Computed values

Within r²SCAN+rVV10, the reaction O-WF5* + H2Se → O-WF4(SeH)* + HF (co-reactant's ligand exchange; following O-H* + WF6 → O-WF5* + HF; the grafted W is bonded to one O of the surface) on (101) surface of α-cristobalite SiO2 with 4.9 Q³ silanols per nm² (simulation cell of area 1.63 nm²) is found to have a saddle-point distance R(W···Se) of the bond formed in the reaction of 2.68 Å, a saddle-point distance R(H···O) of the bond formed in the reaction of 1.08 Å, a saddle-point distance R(H···F) of the bond formed in the reaction of 1.26 Å, a saddle-point distance R(Se···H) of the bond broken in the reaction of 1.96 Å, a saddle-point distance R(O···H) of the bond broken in the reaction of 1.10 Å and a saddle-point distance R(W···F) of the bond broken in the reaction of 2.16 Å.